First-principles data

## ordered In0.5Al0.5As (P-3m1), Sn_{As}, 12.5% Sn-doped
GGA-PBEsol results
density of states within about 0.4 eV of the Fermi level: 0.365 states/eV per atom

## Cr3Ge2 (P-6m2), Si_{Ge} (3-fold site), 1 of 12 replaced
DFT-LDA results
density of states within about 0.4 eV of the Fermi level: 0.824 states/eV per atom